Crystal; Space group; System; experiment; Functional; Remark; Result
BaRh2Al2; I4/mmm, #139; wavelength: 633, thickness: 10; -; PBEsol, from the optical spectrum; -; free-carrier plasma energy 4.69 eV
Zr2ReTc3; P63/mmc, #194; -; -; r2SCAN with the coupling to phonons; -; r2SCAN Sommerfeld coefficient 24.40 mJ/(mol K²)
ZrSn2O6; P-31m; -; -; r2SCAN+rVV10; -; total magnetic moment per atom 0.0 μB/atom
PaAu2Al2; I4/mmm; -; -; PBEsol; -; ΔH_f -0.5 eV/atom
cubic CaZrF6; Fm-3m, #225; -; -; r2SCAN; -; "ε_inf 1.90; min ω_opt(Γ) 18 cm-1; highest Γ-point phonon frequency including LO–TO splitting 629 cm-1; average frequency ω_avg of the polar lattice vibrations 201 cm-1"
TeO2Cl2; Cmce, #64; -; -; r2SCAN+D4; -; total magnetic moment per atom 0.0 μB/atom
Ga2Se3; R3m, #160; -; Ga2Se3 (β, Cc): band gap 2.04 eV (77 K, indirect, electroabsorption); r2SCAN+rVV10; -; calculated band gap 1.2 eV
Hf3AlN; Cmcm, #63; -; -; r2SCAN; -; total magnetic moment per atom 0.0 μB/atom
TiWC2; P63/mmc; -; -; PBEsol; -; "electron-phonon resistivity at room temperature along the direction of highest conductivity 26.97 uOhm cm; electrical resistivity anisotropy ratio (max/min) 1.38; line resistivity at 8 nm linewidth and 300 K (square cross-section) 78.6 uOhm cm"
Sc2GaF9; P-3m1; -; -; r2SCAN; without LO-TO splitting; highest-frequency Γ mode without LO–TO splitting 678 cm-1
Na2LiTl2; I4/mmm, #139; -; -; phonons alone in PBEsol, at 300 K; -; electron mean free path at room temperature 7.5 nm
Zn3Ga; Pm-3m; -; -; PBEsol; -; total magnetic moment per atom 0.0 μB/atom
Lu5PtTe4; R-3m; -; -; r2SCAN+rVV10, from the optical spectrum; -; free-carrier plasma energy 2.81 eV
CsLaHg2Cd2; P63/mmc, #194; -; -; r2SCAN; -; total magnetic moment per atom 0.0 μB/atom
YOs4P12; Im-3, #204; -; -; r2SCAN; -; "density 7.69 g cm⁻³; energy relative to the most stable decomposition products 48 meV atom⁻¹; cohesive energy 5.20 eV/atom; Fermi-level density of states 0.26 per eV per atom"
RbBiO2; C2/c, #15; -; -; r2SCAN; -; mean atomic volume 21 Å3/atom